When La$_3$Pd$_4$Zn$_7$ in C2/m, monoclinic is calculated with DFT-r2SCAN, the B$_0$ is 89 GPa.